Simulation summary

crystal & symmetry & method & bulk modulus [GPa] \\
\hline
BaSr$_{3}$In$_{4}$ & P4/mmm & r2SCAN meta-GGA & 29 \\
Y$_{4}$S$_{3}$ & C2/m & r2SCAN meta-GGA & 82 \\
SrIrSiN & P4/nmm & r2SCAN meta-GGA & 132 \\
Ba3Zr2VO9 & C2/m & r²SCAN+U & 161 \\